DFT results

* Zr3Hf2CaN6 [#12]: r2SCAN meta-GGA small-sphere absorption in water over the 400–700 nm range 49 μm²/μm³, small-sphere absorption in water over the 700–1350 nm range 2.8 μm²/μm³
* VSbO2 [#12]: r2SCAN+U small-sphere absorption in water over the 400–700 nm range 25 μm²/μm³, small-sphere absorption in water over the 700–1350 nm range 2.4 μm²/μm³
* Sn2Ag [#140]: r2SCAN meta-GGA small-sphere absorption in water over the 400–700 nm range 8.4 μm²/μm³, small-sphere absorption in water over the 700–1350 nm range 2.3 μm²/μm³
* SnPdBiO6 [#163]: r2SCAN meta-GGA small-sphere absorption in water over the 400–700 nm range 11 μm²/μm³, small-sphere absorption in water over the 700–1350 nm range 5.9 μm²/μm³
* HfTaIr6 [P4/mmm]: r2SCAN meta-GGA small-sphere absorption in water over the 400–700 nm range 7.0 μm²/μm³, small-sphere absorption in water over the 700–1350 nm range 5.0 μm²/μm³
* ordered Sr0.2Ca0.8Sn3 [#123]: r2SCAN meta-GGA small-sphere absorption in water over the 400–700 nm range 8.9 μm²/μm³, small-sphere absorption in water over the 700–1350 nm range 1.7 μm²/μm³
* Cr2LuSi2 [#139]: r2SCAN meta-GGA small-sphere absorption in water over the 400–700 nm range 12 μm²/μm³, small-sphere absorption in water over the 700–1350 nm range 4.7 μm²/μm³
* La6AsSe2S3 [#12]: r2SCAN+rVV10 small-sphere absorption in water over the 400–700 nm range 22 μm²/μm³, small-sphere absorption in water over the 700–1350 nm range 26 μm²/μm³
* AuPt3Sr2Si4 [#115]: r2SCAN meta-GGA small-sphere absorption in water over the 400–700 nm range 29 μm²/μm³, small-sphere absorption in water over the 700–1350 nm range 5.0 μm²/μm³
* YRuIrGa2 [I-4m2]: r2SCAN meta-GGA small-sphere absorption in water over the 400–700 nm range 18 μm²/μm³, small-sphere absorption in water over the 700–1350 nm range 6.4 μm²/μm³
* AuYb [#221]: r2SCAN meta-GGA small-sphere absorption in water over the 400–700 nm range 32 μm²/μm³, small-sphere absorption in water over the 700–1350 nm range 3.9 μm²/μm³
* IrTi3N [#74]: r2SCAN meta-GGA small-sphere absorption in water over the 400–700 nm range 12 μm²/μm³, small-sphere absorption in water over the 700–1350 nm range 4.5 μm²/μm³